When the copper interstitial in 4H-silicon carbide (in its lowest form at each charge) is calculated with r²SCAN (remark: not checked against measurements), the relaxation volume in charge state +1 with the Fermi level at the valence band maximum is 10.3 Å^3, the charge-state +1 relaxation volume, Fermi level pinned to the conduction band edge is 10.6 Å^3, the ∂E^f/∂ε_biax, (001) plane, tensile ε > 0, q = +1, EF = VBM is -301 meV/% and the dE_f/dε (uniaxial stress ∥ [100], tensile ε > 0, q = +1, EF = E_VBM) is -120 meV/%.
When the copper interstitial in HfZrO4 (HZO) (space group Pc) (an ordered alloy, in the lowest form on its migration path) is calculated with r²SCAN (remark: a rival form or path lies close; not checked against measurements), the relaxation volume in charge state +2 with the Fermi level at the valence band maximum is 11.1 Å^3 and the charge-state +2 relaxation volume, Fermi level pinned to the conduction band edge is 15.3 Å^3.
We ran GGA-PBEsol on a vacancy in Cu (copper) (remark: this method missed its lab check) and found that its relaxation volume is -3.9 Å^3, its rate of change of formation energy with (111) in-plane biaxial tensile strain is 52 meV/% and its strain derivative of the defect formation energy under uniaxial tension along [100] is 7 meV/%.
We ran RPBE on Nb on Ru's site in hcp Ru (space group P63/mmc) (remark: the same calculation in PBEsol missed its lab check) and found that its relaxation volume is 4.0 Å^3, its rate of change of formation energy with (001) in-plane biaxial tensile strain is -93 meV/% and its strain derivative of the defect formation energy under uniaxial tension along [100] is -35 meV/%.
We ran DD-r²SCAN on a germanium-for-aluminum substitution adjacent to a silicon-for-aluminum substitution in AlN (aluminum nitride) (in its lowest form at each charge) (remark: not checked against measurements) and found that its defect relaxation volume for q = 0 is 4.8 Å^3, its formation energy sensitivity to equibiaxial tensile strain in the (001) plane for the defect with charge 0, ∂E_form/∂ε is 61 meV/%, its dE_f/dε for uniaxial stress ∥ [100] (ε > 0 in tension, q = 0, min. over orientations) is 16 meV/% and its strain sensitivity of the defect formation energy under [100] uniaxial tensile stress, signed maximum over orientations (q = 0) is 34 meV/%.
We ran HSE on a magnesium-for-aluminum substitution in theta-aluminum oxide (in its lowest form at each charge) (remark: not checked against measurements) and found that its relaxation volume in charge state -1 with the Fermi level at the valence band maximum is 5.3 Å^3, its charge-state -1 relaxation volume, Fermi level pinned to the conduction band edge is -1.9 Å^3, its ∂E^f/∂ε_biax, (001) plane, tensile ε > 0, q = -1, EF = VBM is -114 meV/% and its dE_f/dε (uniaxial stress ∥ [100], tensile ε > 0, q = -1, EF = E_VBM) is -20 meV/%.
We ran HSEsol on a fluorine-for-oxygen substitution adjacent to a vacancy on the magnesium sublattice in MgO (magnesia) (in its lowest form at each charge) (remark: not checked against measurements) and found that its relaxation volume in charge state +1 with the Fermi level at the valence band maximum is 2.1 Å^3 and its charge-state +1 relaxation volume, Fermi level pinned to the conduction band edge is 12.2 Å^3.
We ran HSE on a gold-for-silicon substitution in β-silicon nitride (in its lowest form at each charge) (remark: not checked against measurements) and found that its relaxation volume in charge state -2 with the Fermi level at the valence band maximum is 14.8 Å^3 and its charge-state -2 relaxation volume, Fermi level pinned to the conduction band edge is 10.4 Å^3.
When off-center substitutional S at the Ti site in TiSi2 (titanium disilicide) (space group Fddd) (with a the shortest axis and c the longest) is calculated with r²SCAN, the Ω_rel (supercell size: 192 sites) is 8.4 Å^3, the separation between the defect atom and its nearest Si neighbour is 2.22 Å, the off-center displacement of the S defect atom is 0.98 Å and the Q_Bader(S), defect atom is -1.44 e.
We ran r²SCAN on a silicon-for-gallium substitution in monoclinic gallium(III) oxide (in its lowest form at each charge) (remark: not checked against measurements) and found that its relaxation volume in charge state +1 with the Fermi level at the valence band maximum is -4.6 Å^3, its charge-state +1 relaxation volume, Fermi level pinned to the conduction band edge is 2.6 Å^3, its ∂E^f/∂ε_biax, (001) plane, tensile ε > 0, q = +1, EF = VBM is 62 meV/% and its dE_f/dε (uniaxial stress ∥ [100], tensile ε > 0, q = +1, EF = E_VBM) is 5 meV/%.
When a substitutional rhodium dopant in cubic diamond (carbon) (in its lowest form at each charge) is calculated with HSE, the defect relaxation volume for q = 0 is 11.9 Å^3, the formation energy sensitivity to equibiaxial tensile strain in the (001) plane for the defect with charge 0, ∂E_form/∂ε is -617 meV/%, the dE_f/dε for uniaxial stress ∥ [110] (ε > 0 in tension, q = 0, min. over orientations) is -348 meV/% and the strain sensitivity of the defect formation energy under [110] uniaxial tensile stress, signed maximum over orientations (q = 0) is -263 meV/%.
We ran r²SCAN on off-center substitutional C at the Al site in AlZr (space group Cmcm) and found that its Ω_rel (supercell size: 192 sites) is -7.0 Å^3, its separation between the defect atom and its nearest Zr neighbour is 2.28 Å and its off-center displacement of the C defect atom is 0.77 Å.